Simulation summary

According to r2SCAN+rVV10, ZnPrSbO (P4/nmm, No. 129) has a density ρ of 6.86 g/cm^3 and a formation energy ΔE_cp relative to the most competing phases of -59 meV atom⁻¹. According to r²SCAN, yttrium tungsten nitride (YWN3) (C2/c, No. 15) has a density ρ of 6.88 g/cm^3, a formation energy ΔE_cp relative to the most competing phases of 16 meV atom⁻¹ and an atomization energy per atom of 6.49 eV per atom. At the r²SCAN level, hafnium nickel germanide (Hf2NiGe) (P2_1/m, No. 11) shows a density ρ of 11.71 g/cm^3, a formation energy ΔE_cp relative to the most competing phases of 39 meV atom⁻¹, an atomization energy per atom of 5.97 eV per atom and a density of states at the Fermi level of 0.61 per eV per atom. At the r²SCAN level, SrAl4 intermetallic (I4/mmm, No. 139) shows a density ρ of 2.93 g/cm^3, a formation energy ΔE_cp relative to the most competing phases of -68 meV atom⁻¹, an atomization energy per atom of 3.50 eV per atom and a density of states at the Fermi level of 0.25 per eV per atom. Experiment gives SrAl4 (I4/mmm) a density of 2.948 g/cm³ (X-ray density). According to r²SCAN, Ta18Al6C13 (P-62m) (no spin) has a density ρ of 12.35 g/cm^3, an atomization energy per atom of 7.73 eV per atom and a density of states at the Fermi level of 0.33 per eV per atom. At the r²SCAN level, nickel manganese telluride (Ni2MnTe3) (P6_3/mmc, No. 194) shows a density ρ of 7.43 g/cm^3, a formation energy ΔE_cp relative to the most competing phases of 82 meV atom⁻¹, an atomization energy per atom of 3.48 eV per atom and a density of states at the Fermi level of 0.40 per eV per atom. At the r²SCAN level, SmRhBi intermetallic (Pnma, No. 62) shows a density ρ of 11.02 g/cm^3, a formation energy ΔE_cp relative to the most competing phases of 19 meV atom⁻¹ and a density of states at the Fermi level of 0.56 per eV per atom. At the r²SCAN level, LiPd6Pb (Fm-3m) shows a density ρ of 11.24 g/cm^3, a formation energy ΔE_cp relative to the most competing phases of 36 meV atom⁻¹, an atomization energy per atom of 3.89 eV per atom and a density of states at the Fermi level of 0.79 per eV per atom. At the r²SCAN level, bismuth gold oxide (BiAuO2) (P2_1/m, No. 11) shows a density ρ of 10.37 g/cm^3, a formation energy ΔE_cp relative to the most competing phases of 49 meV atom⁻¹ and an atomization energy per atom of 3.66 eV per atom. According to r²SCAN, Ti3Pd intermetallic (P4/mmm, No. 123) has a density ρ of 6.34 g/cm^3, a formation energy ΔE_cp relative to the most competing phases of 76 meV atom⁻¹, an atomization energy per atom of 4.80 eV per atom and a density of states at the Fermi level of 1.06 per eV per atom. According to r²SCAN, CdCu2GeSe2S2 (Pmn2_1, No. 31) has a density ρ of 5.19 g/cm^3, a formation energy ΔE_cp relative to the most competing phases of 13 meV atom⁻¹ and an atomization energy per atom of 3.42 eV per atom. At the GGA-PBEsol level, Sc5SiSe4 (I4/m, No. 87) shows a density ρ of 4.79 g/cm^3, a formation energy ΔE_cp relative to the most competing phases of 14 meV atom⁻¹ and a density of states at the Fermi level of 0.46 per eV per atom. At the r2SCAN+rVV10 level, titanium sulfide (TiS5) (Cmcm, No. 63) shows a density ρ of 2.84 g/cm^3, a formation energy ΔE_cp relative to the most competing phases of 103 meV atom⁻¹, an atomization energy per atom of 4.05 eV per atom and a density of states at the Fermi level of 0.00 per eV per atom. At the r²SCAN level, antiperovskite SnYb3O (Pm-3m, No. 221) shows a density ρ of 10.08 g/cm^3, a formation energy ΔE_cp relative to the most competing phases of -69 meV atom⁻¹, an atomization energy per atom of 4.21 eV per atom and a density of states at the Fermi level of 0.39 per eV per atom. According to r2SCAN+rVV10, titanium tantalum nitride (Ti4TaN4) (I4/m, No. 87) has a density ρ of 7.49 g/cm^3, a formation energy ΔE_cp relative to the most competing phases of 40 meV atom⁻¹, an atomization energy per atom of 7.01 eV per atom and a density of states at the Fermi level of 0.39 per eV per atom. According to r²SCAN, Sc6AsS3 (C2/m, No. 12) has a density ρ of 3.57 g/cm^3, a formation energy ΔE_cp relative to the most competing phases of 47 meV atom⁻¹, an atomization energy per atom of 5.15 eV per atom and a density of states at the Fermi level of 0.40 per eV per atom. According to r²SCAN, terbium copper germanide (Tb2CuGe3) (Fmmm, No. 69) has a density ρ of 8.35 g/cm^3, a formation energy ΔE_cp relative to the most competing phases of 12 meV atom⁻¹ and a density of states at the Fermi level of 0.25 per eV per atom. At the r²SCAN level, tetragonal Nb4N3 shows a density ρ of 8.25 g/cm^3, a formation energy ΔE_cp relative to the most competing phases of 79 meV atom⁻¹, an atomization energy per atom of 6.85 eV per atom and a density of states at the Fermi level of 0.35 per eV per atom. When NbN0.75 (alloy, tetragonal, I4/mmm) is measured, the density is 8.32 g/cm³ (300 K, 42.9 at.% N). According to r2SCAN+rVV10, Ba2Au17 intermetallic (R-3m, No. 166) (ISPIN = 1) has a density ρ of 15.82 g/cm^3, an atomization energy per atom of 3.94 eV per atom and a density of states at the Fermi level of 0.177 per eV per atom. According to r²SCAN, Mn3As (Cmcm) has a density ρ of 6.51 g/cm^3, a formation energy ΔE_cp relative to the most competing phases of -2 meV atom⁻¹, an atomization energy per atom of 3.41 eV per atom and a density of states at the Fermi level of 0.57 per eV per atom. At the r2SCAN+rVV10 level, fluorite-type cobalt disilicide shows a density ρ of 5.12 g/cm^3, a formation energy ΔE_cp relative to the most competing phases of -82 meV atom⁻¹, an atomization energy per atom of 5.29 eV per atom and a density of states at the Fermi level of 0.32 per eV per atom. As measured, CoSi2 (Fm-3m) has a density of 4.95 g/cm³ (cubic) and a cohesive energy of 341.1 kcal/mol (latent heat of sublimation). According to r²SCAN, ZrPt5Ga intermetallic (P4/mmm, No. 123) has a density ρ of 16.48 g/cm^3, a formation energy ΔE_cp relative to the most competing phases of -27 meV atom⁻¹, an atomization energy per atom of 6.19 eV per atom and a density of states at the Fermi level of 0.27 per eV per atom. At the r2SCAN+rVV10 level, tantalum tungsten oxide (Ta2W2O11) (R-3m, No. 166) shows a density ρ of 6.55 g/cm^3, a formation energy ΔE_cp relative to the most competing phases of 58 meV atom⁻¹ and an atomization energy per atom of 6.97 eV per atom. At the r²SCAN level, silver magnesium cadmium fluoride (Ag24Mg7CdF48) (P-1, No. 2) shows a density ρ of 5.85 g/cm^3, a formation energy ΔE_cp relative to the most competing phases of 31 meV atom⁻¹ and an atomization energy per atom of 3.49 eV per atom.